DFT results

## tetragonal LaY₁₄Zr (P4/mmm)
r2SCAN+SOC results
density of states within about 0.4 eV of the Fermi level: 1.556 states/eV per atom

## MgZr4Cu (P4/mmm), (110) surface, 8.8 Å film
EAM (force field) results
surface energy: 1.54 J/m²

## monoclinic Cu₃Ni₃Sn₂ (Pm)
PBEsol results
formation energy: -0.12 eV per atom

## B-type Y₂O₃, point defect Cd_{Y} (site 1 of 3), 1/18 substitution
AM05 results
net spin moment of the cell: 0.995 μB
largest spin moment on one atom: 0.149 μB